DFT results

Compound & Space group & System & Theory & Maximum PF/τ at 300 K [×10¹⁰ W/(m K² s)] & Maximum PF/τ at 600 K [×10¹⁰ W/(m K² s)] & Maximum PF/τ at 900 K [×10¹⁰ W/(m K² s)] \\
\hline
LiLa2NbO6 & P21/c & electrons & HSE06 + SOC & 10 & 18 & 20 \\